Compound  Case  Functional  Bader charge of Y (ground state) [e]  Change in the Bader charge of Y (from the perfect crystal) [e]
cubic yttria  F_O center, charge -1, atom: Y with 5 O at 2.25 to 2.35 Å and 1 F at 2.32 Å, 2.2 Å from the defect  r2SCAN  2.04  -0.16